DFT results

Hg3Ga3Sb2AsTe3 (Cm, No. 8); r2SCAN+SOC (remark: doubtful: it includes the strain energy of another functional's geometry); mixing enthalpy with respect to R3m HgGaSbTe and R3m HgGaAsTe -1.284 meV per atom